formula  symmetry  system  theory  remark  result
F_O in amorphous In-Zn oxide (In:Zn = 1:5)  -  on the site of a host O formerly bound to Zn (1.95 Å), Zn (1.96 Å), Zn (1.96 Å) and Zn (2.01 Å)  DD-PBE0  a learned potential made the glass; not checked against measurements; one site in one model  reaction energy of filling the O vacancy (negative if favourable) (from ½F2, charge 0 when empty and +1 when filled, Fermi level at the conduction band minimum) -4.19 eV; reaction energy of filling the O vacancy (negative if favourable) (from ½F2, charge +2 when empty and +1 when filled, Fermi level at the conduction band minimum) -4.11 eV
free-standing (010) slab of nonpolar orthorhombic (Pbcn) ZrO<sub>2</sub> with 6 cation layers  -  indexed with a = 5.0 Å, b = 5.6 Å, c = 5.2 Å, no adsorbates  r2SCAN+rVV10  not checked against measurements; the Pbcn crystal isn't quite a minimum; the film left that phase as it relaxed, and what it became depends on the search  mean cation Bader charge in cation layer 1 (counted from the surface, mean of both faces) 2.60 e; mean cation Bader charge in cation layer 2 (counted from the surface, mean of both faces) 2.67 e; mean cation Bader charge in cation layer 3 (counted from the surface, mean of both faces) 2.68 e
underdense amorphous InGaZnO<sub>4</sub> of density 5.53 g/cm³  -  Zn atom (bonded to 4 O at 1.92 to 2.02 Å), defect-free, melt-quenched sample 6  HSE06 on r2SCAN geometries  such values missed their lab check; a learned potential made the glass  quadrupole coupling C_Q of ⁶⁷Zn 21.3 MHz
amorphous SiO<sub>2</sub> with F (rearranged, 0.7 O replaced per nm², 2 F added per O removed)  -  A = 1.45 nm² per surface cell  r2SCAN+rVV10  from a provisional projection; one patch of a glass that a learned potential made  mean F-Si ICOHP (added F bonded to 1 Si) -9.12 eV; mean F-Si bond order ICOBI (added F bonded to 1 Si) 0.68
oxygen vacancy in amorphous In–Ga–Zn–O (In:Ga:Zn = 2:1:1)  -  sample of 32 electron-trapping sites, Fermi energy at the conduction band edge  HISS  a learned potential made the glass; not checked against measurements  share of sites whose stable charge is 0 56 %; share of sites whose stable charge is +2 44 %
hydrogenated amorphous SiC with 42 atomic percent hydrogen (simulated as Si<sub>40</sub>C<sub>44</sub>H<sub>60</sub>)  -  one Ar atom  PBE0-D3(BJ) on r2SCAN+rVV10 geometries  not checked against measurements; the glass is a bond-switching model  solution energy at the lowest site (from the free gas, negative if bound, median over 5 cells) 0.05 eV
tetragonal P42/nmc Hf<sub>0.5</sub>Zr<sub>0.5</sub>O<sub>2</sub> with C substituting 6.25% of the cations  -  stress-free, Hf<sub>15</sub>Zr<sub>15</sub>C<sub>2</sub>O<sub>64</sub> SQS supercell, one configuration  HSE06  not checked against measurements; the tetragonal cell is distorted, and is tetragonal only on average  mean optical permittivity 4.42
planar-constrained hexagonal h-GaN with 25% of the cations replaced by Mg and 25% by Si  -  stress-free, Ga<sub>24</sub>Mg<sub>12</sub>Si<sub>12</sub>N<sub>48</sub> SQS supercell, one configuration  r2SCAN+rVV10  -  mean Bader charge of Ga 1.70 e; mean Bader charge of Mg 1.71 e; mean Bader charge of Si 3.11 e; mean Bader charge of N -2.06 e
hydroxylated α-Al2O3(0001), with 15.3 bridging OH per nm²  -  C atom (in C3H9Al, which has no bond to the surface; bonded to 3 H and Al; one of 3 alike) of the adsorbed product of the step O-SiMe3* + Al2Me6 → O-Al2Me5* + SiMe4 (earlier: SiMe3(NMe2) binds at O-H and loses NMe2 as HNMe2), coverage 0.73 per nm²  PBEsol ΔSCF on r2SCAN+rVV10 geometries  its lab check passed, but had no case like this; the product may have lower forms  core-level C 1s binding energy (from the vacuum level of the adsorbate-free surface, calibrated to one measured line) 287.63 eV
amorphous indium gallium zinc oxide with an atomic ratio of In:Ga:Zn = 1:1:4  -  O atom (bonded to 1 In, 1 Ga and 1 Zn; 3.12 Å from the defect) at an O vacancy holding one H (charge +1; as H on metal; the missing O was bonded to 1 In and 3 Zn; nearest metals Zn at 1.9 Å, Zn at 1.9 Å, Zn at 1.9 Å, In at 2.4 Å and Zn at 3.4 Å)  r²SCAN  not checked against measurements; a learned potential made the glass; without the cell's charged background, about 0.2 eV higher per unit of positive charge; with the core hole its sign may differ  initial-state O 1s binding-energy shift (relative to its element's mean in the defect-free film) 0.04 eV; initial-state O 1s binding-energy shift (relative to the same atom without the defect) 0.07 eV
non-polar orthorhombic (Pbcn) Hf0.5Zr0.5O2  -  stress-free, one quasi-random Hf16Zr16O64 cell  LDA  not checked against measurements  energy relative to the polar Pca21 phase 143.6 meV per formula unit
gaseous Ru(CO)4(PMe3)  -  name: tetracarbonyl(trimethylphosphine)ruthenium  ωB97M-V without VV10//ωB97X-D3(BJ)  not checked against measurements  mean static electronic polarizability 23.7 Å³
indium interstitial in amorphous SiO<sub>2</sub>  -  q = 0, ensemble mean over amorphous models, lowest-energy site in each  DD-PBE0 on r2SCAN geometries  not checked against measurements; a learned potential made the glass  solution energy (against a free In atom) 0.03 eV
silicon-I  -  Nb at a substitutional site (Nb<sub>Si</sub>), charge 0, spin 1/2, about D2d symmetry, nucleus: Si with 4 Si at 2.35 to 2.36 Å, 4.5 Å from the atom with the most spin, mean of 4 alike  r2SCAN on HSE06 geometries  the isotropic part lacks core polarization  isotropic ²⁹Si hyperfine coupling a 1.47 MHz; axial ²⁹Si hyperfine coupling b (A∥ = a + 2b) 0.15 MHz
gas-phase reaction Al(CH3CH(CH2)CH3)2Cl → AlH(CH3CH(CH2)CH3)Cl + CH3C(CH2)CH3  -  -  PBE0-D3(BJ)  the same calculation in ωB97M-V missed its lab check on main-group barriers; the saddle lies below the separated products  activation enthalpy at 298 K (one step) 104.5 kJ/mol; activation entropy at 298 K and 1 bar (one step) -14 J/(mol K)
aqueous conversion of [MoO2(O2)(H2O)2] (trigonal prismatic, singlet, ligand bound by 2 O) to [MoO(O2)(OH)2(H2O)] (octahedral, singlet, ligand bound by 2 O)  -  balanced by liquid water; ligand, in any protonation state: peroxide  ωB97M-V/SMD//B3LYP-D4 with 12 explicit outer waters and a learned potential's vibrations  not checked against measurements; unsure by about 10 kJ/mol  standard Gibbs energy change at 25 °C 42.0 kJ/mol
dissociation of adsorbed CH<sub>3</sub>CH<sub>2</sub>CH<sub>2</sub>CH<sub>2</sub> into adsorbed CH<sub>3</sub>CH<sub>2</sub>CHCH<sub>2</sub> and H on Ir(111)  -  -  harmonic transition-state theory on optB88-vdW//rev-vdW-DF2  the same calculation in rev-vdW-DF2 missed its lab check on barriers  log10 of the forward rate constant in s⁻¹ (200 °C) 8.2; log10 of the forward rate constant in s⁻¹ (300 °C) 9.0; log10 of the forward rate constant in s⁻¹ (400 °C) 9.6; log10 of the backward rate constant in s⁻¹ (300 °C, per site at unit coverages) 6.6
the reaction SiBr2I* → SiBr2* + I* on Si-terminated tetragonal WSi2(112)  -  -  rev-vdW-DF2  this method missed its lab check  activation barrier from the adsorbed reactant 0.07 eV
gas-phase reaction TiCp(NEt2)3 → TiCp(NEt2)2 + NEt2  -  -  PBE0-D3(BJ)  -  Ti-N distance to the leaving ligand in the reactant 1.935 Å; total Wiberg-Mayer bond order to the leaving ligand 0.94; relaxed force constant of the bond that breaks 265 N/m; Bader charge on the leaving ligand in the reactant -0.53 e; electronic dissociation energy to unrelaxed fragments 334 kJ/mol
crystalline MgF<sub>2</sub>  P42/mnm  etch reaction MgF2(s) + NH3(g) → MgF2(NH3)(g)  rev-vdW-DF2//r2SCAN+rVV10  only r2SCAN+rVV10 has a lab check's verdict  overall reaction energy per atom removed 2.65 eV
BaTiO<sub>3</sub> perovskite  -  fully relaxed, space group R3m, pseudocubic a ≤ b ≤ c, single-domain response at constant strain, 0 K  LDA  the same calculation in r2SCAN+rVV10 missed its lab check; seems to include a switch that may be irreversible; the cell is polar, so this may be a frozen ferroelectric's response  permittivity between fields of ±1 MV/cm (along b) 259; polarization induced by 1 MV/cm (along b, in the stiffer sense) 5.69 μC/cm²; energy density stored at 1 MV/cm (along b, in the stiffer sense) 2.58 J/cm³; polarization induced by 1 MV/cm (along b, in the softer sense) 40.07 μC/cm²; energy density stored at 1 MV/cm (along b, in the softer sense) 3.24 J/cm³
gas-phase reaction IrCp(CO)(NH3) → IrCp(NH3) + CO  -  -  a collision-limit estimate on ωB97M-V//PBE0-D3(BJ)  not checked against measurements  log10 of an upper bound on the high-pressure rate constant in s⁻¹ (200 °C) -9.4; log10 of an upper bound on the high-pressure rate constant in s⁻¹ (300 °C) -4.5; log10 of an upper bound on the high-pressure rate constant in s⁻¹ (400 °C) -1.0
face-centered cubic metallic rhodium  -  vacancy-assisted diffusion of substitutional Ru on Rh sites, path: the lowest for long-range travel  PBEsol  a rival form or path lies close; this method missed its lab check  migration volume (positive if pressure raises the barrier) 2.8 Å³; slope of the migration barrier with tensile biaxial strain in the (111) plane (minimum over orientations) -90 meV/%; slope of the migration barrier with tensile biaxial strain in the (111) plane (maximum over orientations) -65 meV/%; slope of the migration barrier with tensile strain under uniaxial stress along [100] (minimum over orientations) -125 meV/%; slope of the migration barrier with tensile strain under uniaxial stress along [100] (maximum over orientations) 32 meV/%
fragmentation of gaseous LaCl<sub>2</sub>⁺ to LaCl⁺ and a neutral Cl atom  -  -  ωB97M-V//ωB97X-D3(BJ)  not checked against measurements  dissociation energy at 0 K 4.95 eV
P on the Se sublattice in 2D Janus WSSe (2H, free-standing monolayer)  -  -  dielectric-dependent range-separated hybrid r2SCAN  such values missed their lab check  transition level above valence band (0/-1) 0.87 eV; transition level below conduction band (0/-1) 1.89 eV; transition level relative to the vacuum level (0/-1) -5.24 eV
elementary step CHCH(O)CHC* + O* → CCHCH(C)O* + OH* on Ru(0001)  -  -  harmonic transition-state theory on RPBE//rev-vdW-DF2  -  log10 of the forward rate constant in s⁻¹ (200 °C, per site at unit coverages) -1.7; log10 of the forward rate constant in s⁻¹ (300 °C, per site at unit coverages) 1.0; log10 of the forward rate constant in s⁻¹ (400 °C, per site at unit coverages) 2.9; log10 of the backward rate constant in s⁻¹ (300 °C, per site at unit coverages) 4.7
elementary step H<sub>2</sub>* → 2H* on Mo(110) with a F precoverage of 10.7 × 10¹⁴ atoms/cm²  -  lateral cell area: 1.12 nm²  harmonic transition-state theory on optB88-vdW//rev-vdW-DF2  the same calculation in rev-vdW-DF2 missed its lab check on clean surfaces' barriers; the layer has a lower arrangement that the search missed  log10 of the backward rate constant in s⁻¹ (300 °C, per site at unit coverages) 3.9; log10 of the reaction probability per collision from the gas (300 °C, if the layer doesn't block it) -2.5
gaseous Hf(CH2SiMe3)Cl3  -  -  PBE0-D3(BJ)  -  Hf-C distance (centre to ligand) 2.142 Å; Hf-Cl distance (centre to ligand) 2.317 Å; intrinsic atomic orbital charge on the central Hf 1.29 e; Bader charge on the central Hf 2.38 e
In-Zn-O in the amorphous phase (In:Zn at. ratio 1:3)  -  In atom (bonded to 6 O; 3.74 Å from the defect) at interstitial H (charge +1; as a hydroxyl; nearest metals Zn at 2.5 Å, Zn at 2.5 Å, Zn at 2.5 Å, Zn at 2.6 Å and Zn at 2.7 Å)  r²SCAN  such values missed their lab check, which had only other elements; a learned potential made the glass  quadrupole coupling C_Q of ¹¹⁵In -205 MHz; field-gradient asymmetry η 0.80
monoclinic hafnium dioxide  P2<sub>1</sub>/c  W in an interstitial position (W<sub>i</sub>), at the global minimum of its migration energy profile  PBEsol  a rival form or path lies close; not checked against measurements  lowest principal value of the elastic dipole (positive if it expands the crystal) (charge +2, Fermi level at the valence band top) 7.5 eV; middle principal value of the elastic dipole (positive if it expands the crystal) (charge +2, Fermi level at the valence band top) 18.5 eV; highest principal value of the elastic dipole (positive if it expands the crystal) (charge +2, Fermi level at the valence band top) 22.2 eV
LiPd<sub>2</sub>Sn  Fm-3m  r2SCAN-optimized geometry  HSE06  the lattice has imaginary phonons at 295 K in one or more functionals  mean Fermi velocity 11.4 ×10⁵ m/s
layer of H adatoms on the (111) surface of Pt  -  lateral cell area: 1.29 nm²  RPBE//rev-vdW-DF2  -  mean formation energy per adsorbate (14.8 per nm², against H2(g)) -0.21 eV; mean formation energy per adsorbate (17.1 per nm², against H2(g)) -0.15 eV; mean formation energy per adsorbate (21.8 per nm², against H2(g)) -0.08 eV; mean formation energy per adsorbate (23.3 per nm², against H2(g)) -0.04 eV